Calculated properties

formula & space group & case & method & strain perpendicular to the (0001) plane [%] \\
\hline
TaNb5N6 & P-62m & +0.8% equibiaxial strain in (0001) & GGA-PBEsol & -0.452 \\
ordered Cd0.5Zn0.5O & P3m1 & -1.5% equibiaxial strain in (0001) & GGA-PBE & 1.226 \\
Nb2CAs MAX phase & - & +1.5% equibiaxial strain in (0001) & r²SCAN & -1.167 \\
Sc6InN7 & R-3m & +2% equibiaxial strain in (0001) & GGA-PBEsol & -0.964 \\